Bi3Fe2NiS8 (R3m) by PW91 (remark: doubtful: it includes the strain energy of another functional's geometry) → energy of mixing from Bi3Fe3S8 and Bi3Ni3S8 in the R-3m structure -14.71 meV/atom